Computed values

Compound; Space group; Case; Method; Result
rhombohedral Cr3MnSe8; No. 166; -3% (0001) biaxial strain; HSE06; magnetization M 0.9 μB per atom
trigonal Ga2Al2PAs3; No. 156; uniaxial strain ∥ [0001]: +2%, transverse dimensions constant; PBEsol+D3(BJ); electron band mass 0.31 m_0
C10H4Br2N4S4; P21/c; at 1 GPa; HISS; electron band mass 1.41 m_0
Sr2FeO4; I4/mmm; spins parallel; LDA; magnetization M 0.4 μB per atom